Mo$_5$V$_2$ in C2/m, no. 12, (0 0 1) facet, film 13.6 angstroms in thickness
functional: vdW-DF3-opt1
D(E) averaged from about 0.2 eV below to about 0.2 eV above E$_F$: 0.715 states/eV per atom

Au2AgIn2 in Pmmn, neutral Au vacancy (next to 2 Ag and 6 In), 30-atom cell
functional: DFT (PBEsol)
D(E) averaged from about 0.4 eV below to about 0.4 eV above E$_F$: 0.344 states/eV per atom

ordered Hf$_{0.5}$Ti$_{0.5}$Ni in P2$_1$/m, no. 11
functional: MS1
remark: doubtful: it includes the strain energy of another functional's geometry
E$_f$: -0.48 eV atom⁻¹

ordered Zr$_{0.2}$Ti$_{0.8}$Fe in P4/mmm, no. 123, neutral zirconium vacancy, 40-site supercell
functional: DFT (r2SCAN)
D(E) averaged from about 0.4 eV below to about 0.4 eV above E$_F$: 0.387 states/eV per atom

GaInLaY in F$\bar{4}$3m, no. 216, (1 1 0) facet, film 5.3 angstroms in thickness
functional: r²SCAN+SOC
calculated bandgap energy: 0.00 eV

AsGaIn$_2$P$_2$ in Cm, no. 8
functional: DFT (PBEsol)
longitudinal wave velocity of the polycrystalline aggregate: 4.804 km s⁻¹
speed of sound (shear waves, polycrystal): 2.664 km s⁻¹
Debye temperature Θ$_D$ from the average sound velocity: 304.8 K

Zr4NbZn5 in P4/mmm
functional: r²SCAN+SOC
remark: doubtful: it includes the strain energy of another functional's geometry
E$_f$: -0.24 eV atom⁻¹

Hf$_3$Sb in P1, no. 1, arsenic on the antimony site, 1 out of 8
functional: DFT (PBEsol)
D(E) averaged from about 0.4 eV below to about 0.4 eV above E$_F$: 0.703 states/eV per atom

InGa2AlO6 in R-3
functional: SevenNet-l3i5 (machine-learned potential)
arithmetic mean of the Voigt and Reuss shear moduli: 87.45 GPa
E$_{Hill}$: 222.7 GPa
elastic stiffness constant C$_{11}$: 351.7 GPa
elastic stiffness constant C$_{12}$: 141.0 GPa
elastic stiffness constant C$_{13}$: 69.07 GPa
elastic stiffness constant C$_{33}$: 253.1 GPa

Al$_2$As$_5$Ga$_4$P in Pm, no. 6, neutral aluminum vacancy (site 2 of 2), 24-site supercell
functional: hybrid DFT (HSE06)
calculated widest band gap in the vicinity of the Fermi level: 0.963 eV
calculated ε(lowest unoccupied) − ε(highest occupied): 0.000 eV

ordered Ga$_{0.25}$Al$_{0.75}$As in P3m1, no. 156, neutral aluminum vacancy (site 1 of 6), 64-site supercell
functional: DFT (PBEsol)
remark: doubtful
M$_{tot}$ per cell: 1.097 Bohr magnetons

Cu2InSi in P21/m
functional: DFT (PBEsol)
E$_f$: -0.02 eV atom⁻¹

Ag$_4$CoIr$_3$Te$_8$ in R$\bar{3}$m, no. 166
functional: DFT (PBEsol)
E$_f$: -0.03 eV atom⁻¹

Cu$_2$O$_8$Sr$_5$ in I4/mmm, no. 139, neutral interstitial boron atom, 45-site supercell
functional: AM05
remark: doubtful
M$_{tot}$ per cell: 0.288 Bohr magnetons
maximum local spin moment: 0.120 Bohr magnetons

Pd$_5$PtSiY$_2$ in Cm, no. 8
functional: SOGGA11
D(E) averaged from about 0.4 eV below to about 0.4 eV above E$_F$: 0.333 states/eV per atom

LuRhSn in P31m, no. 157, neutral lutetium vacancy, 27-site supercell, all Δμ = 0 relative to the elemental phases
functional: r²SCAN+SOC
remark: doubtful: it includes the strain energy of another functional's geometry
defect formation enthalpy ΔH$_f$: 3.62 eV

LaNi2In in P63/mmc, (11-20) surface, 11.0 Å film
functional: DFT (PBEsol)
surface energy σ: 1.25 J/m2

BaFeP in P4/nmm, no. 129, neutral iron vacancy, 24-site supercell, all Δμ = 0 relative to the elemental phases
functional: hybrid DFT (HSE06)
remark: doubtful: it includes the strain energy of another functional's geometry
defect formation enthalpy ΔH$_f$: 0.45 eV

B2 AlIr, lithium on the iridium site, 1 out of 16
functional: BLYP
remark: doubtful: it includes the strain energy of another functional's geometry
substitution energy: 0.49 eV

In$_4$Si in P$\bar{1}$, no. 2
functional: DFT (r2SCAN)
compression modulus: 40 GPa

ytterbium oxybromide in P4/nmm, no. 129, chlorine on the bromine site, 1 out of 8
functional: MACE-MPA-0+D3(BJ) (machine-learned potential)
remark: doubtful: it relaxed to a cell whose proportions differ from the given one's by over 8%
substitution energy: -0.16 eV

AgAuPt$_2$Sc$_4$ in R$\bar{3}$m, no. 166, (11$\bar{2}$0) facet, film 9.3 angstroms in thickness
functional: r²SCAN+SOC
workfunction: 3.60 eV

ordered Hf$_{0.5}$Ti$_{0.5}$NiCuGa in P$\bar{4}$m2, no. 115, neutral hafnium antisite on the copper site, 32-site supercell, all Δμ = 0 relative to the elemental phases
functional: rev-vdW-DF2
remark: doubtful: it includes the strain energy of another functional's geometry
defect formation enthalpy ΔH$_f$: 1.57 eV

ordered Mg$_{0.5}$Hg$_{0.25}$Zn$_{0.25}$S in I$\bar{4}$2m, no. 121, (1 0 0) facet, film 14.2 angstroms in thickness
functional: OFR2
remark: doubtful: it includes the strain energy of another functional's geometry
surface energy σ: 1.00 J/m2